Calculated properties

At the DFT (r2SCAN) level, Sr3O2 in P-3m1, No. 164 shows an E_f of -2.25 eV per atom.
According to derived from the RPA on formation and cohesion (on r2SCAN's orbitals), LaRhAl4Si2 in R-3m has a gravimetric heat of formation (RPA, exothermic positive) of 1.072 kJ/g.
At the DFT (LDA) level, gray arsenic shows a shear modulus of 42 GPa and a Young modulus of 103 GPa. As measured, it has a Young's modulus of 39 GPa.
According to isotropic Eliashberg theory in PBEsol, Co2Ti4N3 in P4/mmm, No. 123 has a T_c (isotropic Migdal–Eliashberg) of 1.1 K.
At the DFT (r2SCAN) level, YInW2N6 in P31m, No. 157 shows a crystal density of 8.53 g/cc, a decomposition energy (negative if stable) of 338 meV atom⁻¹, a cohesive energy of the solid of 5.55 eV per atom and a total density of states (TDOS) at E_F of 0.18 per eV per atom.
According to r2SCANh, Cu3BeO4 in P42/mmc has a theoretical VBM–CBM gap of 1.71 eV.
According to DFT (r2SCAN), RuB3 in P-6m2, No. 187 has a theoretical VBM–CBM gap of 0.00 eV.
According to r2SCAN+rVV10, NiAs2S4 in C2/m, No. 12 has a crystal density of 3.75 g/cc and a cohesive energy of the solid of 3.58 eV per atom.
According to DFT (r2SCAN), Hf3W2Tc4Zn in P4/mmm, No. 123 has an E_f of -0.34 eV per atom.
According to DFT (r2SCAN), CrNb5WO4 in P4/mmm, No. 123 has a maximum atomic magnetic moment μ_max of 3.02 μ_B, a saturation magnetization of 0.00 T, a Fermi-level spin polarization magnitude of 0.00 % and an energy advantage of parallel spin alignment over the best alternative arrangement of -49 meV per magnetic atom.
According to PET-MAD, harmonic, on a structure that the potential relaxed and DFT didn't, Zn2AuSbO6 in Pbam, No. 55 has a minimum optical mode frequency at Γ from a machine-learning force field (MLFF, imaginary modes negative) of 22 cm⁻¹, a ML-potential frequency of the top Gamma-point phonon excluding the LO shift of 739 cm⁻¹, a lowest phonon frequency at cell-doubling wavevectors from a machine-learning potential (negative if imaginary) of 25 cm⁻¹, a largest imaginary phonon frequency from a machine-learning potential (given as negative, 0 if none) of 0 cm⁻¹, a maximum phonon frequency (machine-learning potential) of 743 cm⁻¹ and a first moment of the normalised phonon DOS from a machine-learned potential of 349 cm⁻¹.
According to r2SCAN+rVV10, Ca3RhBi3 in C2/m has a magnetic moment per atom of 0.00 μB/atom.
According to the RPA on the volume (on r2SCAN's orbitals), Li6AlCl9 in P-31m, No. 162 has a RPA equilibrium volume of 17.92 Å3/atom.
According to DFT (r2SCAN), zirconium monogermanide in Cmcm, No. 63 has a shear modulus of 72 GPa and a Young modulus of 182 GPa.
At the DFT (r2SCAN) level, a (02-21) slab of BiTiOsO6 in R3, No. 146 shows a surface energy per unit area of 0.78 J m⁻².
According to r2SCAN+rVV10, InAlSe2S in Cc has a crystal density of 4.27 g/cc and a cohesive energy of the solid of 3.85 eV per atom.